Computed values

Within optB86b-vdW, Ta3IrRu3Al (I4mm) (remark: doubtful: it includes the strain energy of another functional's geometry) is found to have a mixing energy relative to Ta3Ru4Al and Ta3Ir4Al in the P4/mmm structure of 30.81 meV atom⁻¹.